Computed values

## CH3-terminated Si(111) (one CH3 per top-layer Si), etch step (*Si)3Si(CH3) + HCl(g) → (*Si)3SiCl + CH4(g) (HCl replacing CH3), periodic slab with a lateral area of 1.15 nm²
HSE06-D3(BJ)//r2SCAN+rVV10 with a CCSD(T) cluster correction results
remark: r2SCAN+rVV10 missed its lab check on barriers; a lower path may exist
activation barrier (from the adsorbed state): 2.35 eV
transition-state energy (relative to the separated reactants): 2.22 eV
reverse barrier (from the adsorbed products): 3.58 eV
overall barrier (largest rise from any state to a later one, desorption included): 2.35 eV

## Ge(001)-(2×1) with no spectator adsorbates around the reaction site, reaction SiCl3* → SiCl2* + Cl* (decomposition of an adsorbed fragment; the group's Cl moves to a surface Ge atom that is two bonds from its site, and its Si atom bonds to a surface Ge atom that is two bonds from its site) at the two atoms of one dimer (Ge-SiCl3 and Ge-Cl), 2.56 nm² slab cell
RPBE//r2SCAN+rVV10 results
remark: r2SCAN+rVV10 missed its lab check on barriers; a state with two lone dangling bonds may have a lower, spin-polarized form; the saddle may be that of another motion
activation barrier (largest rise from a minimum to a saddle): 1.16 eV
reverse barrier (largest rise from a minimum to a saddle): 0.52 eV

## hexagonal La2O3(0001) hydroxylated to 10.0 OH/nm², reaction O-H* + O-Ta(NMe2)4* → (O)2Ta(NMe2)3* + HNMe2 (later ligand exchange; following O-H* + Ta(NMe2)5 → O-Ta(NMe2)4* + HNMe2; the grafted Ta is bonded to one O of the surface), 1.20 nm² slab cell
rev-vdW-DF2//r2SCAN+rVV10 results
remark: r2SCAN+rVV10 missed its lab check on barriers
activation barrier: 0.30 eV
reverse barrier (largest rise from a minimum to a saddle): 0.24 eV

## α-cristobalite SiO2(101) surface with a single-silanol density of 4.9 nm⁻², reaction O-SiMe(OMe)2* + O3 → O-Si(OMe)2(OOOMe)* (oxidant's insertion; following O-H* + SiMe(OMe)3 → O-SiMe(OMe)2* + MeOH; the grafted Si is bonded to one O of the surface), 1.63 nm² slab cell
r2SCAN+rVV10 results
remark: not checked against measurements; a spin crossing wasn't calculated; one determinant describes ozone poorly; other bonds change too
activation barrier (from the adsorbed state): 0.90 eV
transition-state energy (relative to the separated reactants): 0.59 eV
reverse barrier: 3.44 eV
overall barrier (largest rise from any state to a later one): 0.90 eV

## Cl-terminated Si0.5Ge0.5(100)-(2×1) with one Cl per dimer atom, etch step (*Ge)2GeCl2 → the surface without it + GeCl2(g) (GeCl2 leaving; once the site has reacted with 1 HCl), at the Ge that starts bonded to Cl at 2.17, Cl at 2.18, Ge at 2.45 and Ge at 2.46 Å, whose 2.45 Å bond breaks, whose 2.46 Å bond breaks, 1.22 nm² cell
RPBE//r2SCAN+rVV10 results
remark: r2SCAN+rVV10 missed its lab check on barriers; includes the strain of a crowded layer; one random arrangement of the alloy
activation barrier: 0.95 eV
reverse barrier (from the adsorbed products): 0.80 eV
overall barrier (largest rise from any state to a later one, desorption included): 0.95 eV

## hydroxylated α-Al2O3(0001), with 15.3 bridging OH per nm², reaction O-Al(OMe)2* + H2O → O-Al(OH)(OMe)* + MeOH (co-reactant's ligand exchange; following O-H* + Al(OMe)3 → O-Al(OMe)2* + MeOH; the grafted Al is bonded to one O and two OH of the surface), 1.37 nm² cell
HSE06-D3(BJ)//r2SCAN+rVV10 results
remark: r2SCAN+rVV10 missed its lab check on barriers
activation barrier (from the adsorbed state): 0.40 eV
transition-state energy (relative to the separated reactants): -0.23 eV
reverse barrier (from the adsorbed products): 0.09 eV
overall barrier (largest rise from any state to a later one, desorption included): 0.70 eV

## β-Si3N4(0001) with NH2 at 6.0 × 10¹⁴ cm⁻² and NH at 6.0 × 10¹⁴ cm⁻², reaction N-Ta(NMe2)4* + N2H4 → N-Ta(NMe2)3(NHNH2)* + HNMe2 (co-reactant's ligand exchange; following N-H* + Ta(NMe2)5 → N-Ta(NMe2)4* + HNMe2; the grafted Ta is bonded to one NH of the surface), periodic cell with a 1.50 nm² cross section
r2SCAN+rVV10 results
remark: this method missed its lab check on barriers; a higher saddle may lie on the way
activation barrier (from the adsorbed state): 1.24 eV
transition-state energy (relative to the separated reactants): 0.65 eV
reverse barrier (from the adsorbed products): 0.45 eV
overall barrier (largest rise from any state to a later one, desorption included): 1.24 eV

## otherwise clean AlAs(110) surface, reaction C2H5* + H* → C2H6(g) (recombinative desorption) at two bonded surface atoms (Al-C2H5 and As-H), 1.36 nm² slab cell
ωB97M-V//r2SCAN+rVV10 results
remark: r2SCAN+rVV10 missed its lab check on barriers; a higher saddle may lie on the way
activation barrier: 1.54 eV
reverse barrier (from the adsorbed products): 1.83 eV

## H-saturated 4H-SiC(000-1), where each top C atom holds one H, etch step (*Si)3CH + Cl(g) → (*Si)3C• + HCl(g) (Cl• taking H), lateral cell area of 0.98 nm²
RPBE//r2SCAN+rVV10 results
remark: r2SCAN+rVV10 missed its lab check on barriers; no saddle was found; on the hexagonally stacked one of this polytype's two terraces; semilocal DFT tends to lower or remove radicals' barriers; the gas has taken charge in one state, which semilocal DFT tends to put too low
activation barrier (from the adsorbed state): 0.81 eV

## uncovered Al(111) surface, reaction AlMe2(OiPr) → AlMe(OiPr)* + Me* (dissociative adsorption), 1.10 nm² slab cell
r2SCAN+rVV10 results
remark: this method missed its lab check on barriers
activation barrier (from the adsorbed state): 0.65 eV
transition-state energy (relative to the separated reactants): -0.96 eV
reverse barrier: 0.11 eV

## hydroxylated bixbyite In2O3(111), with 3.4 bridging OH per nm², reaction O-InMe2* + O3 → O-InMe(CH2-OOOH)* (oxidant's insertion; following O-H* + InMe3 → O-InMe2* + CH4; the grafted In is bonded to one O and one OH of the surface), 1.78 nm² cell
HSE06-D3(BJ)//r2SCAN+rVV10 results
remark: not checked against measurements; a higher saddle may lie on the way; a lower path may exist; one determinant describes ozone poorly
activation barrier (from the adsorbed state): 0.99 eV
transition-state energy (relative to the separated reactants): 0.35 eV
reverse barrier: 2.74 eV
overall barrier (largest rise from any state to a later one): 0.99 eV

## amorphous phase of Y2Si2O7, reaction Si-O + NH3 → Si-NH2 + H-O of one molecule with one Si-O bond, for the bond with the lowest-energy transition state found
rev-vdW-DF2 on r2SCAN+rVV10 geometries results
remark: barely checked against measurements; a learned potential made the glass; probably about 0.2 eV too low, to judge by coupled cluster on molecules; the search is unsure in glasses with a metal; the attacked bond doesn't fully break; includes the molecule's move from another atom, where it may react more easily
activation barrier (from the molecule's lowest state beside the bond): 1.05 eV